Computed values

Compound & Case & Theory & Remark & E$_{C}$ at 0.33 of ΓZ minus E$_{CBM}$ (undoped host) [eV] & Doping-induced change in the energy of the conduction valley at 0.33 of the way along Γ→Z relative to the CBM [eV] \\
\hline
heavily Ga-doped Si$_{3}$Ge (P-4m2) with 0.521% substitution on the Si sublattice (1.9×10²⁰ cm⁻³) & chemically ordered alloy, supercell of neutral dopants, mm2 dopant site with 2 Si and 2 Ge nearest neighbors, lattice constants from undoped r2SCAN, SOC not included & r2SCAN & not checked against measurements; another form is close in energy, and other methods may prefer it & 0.189 & 0.001 \\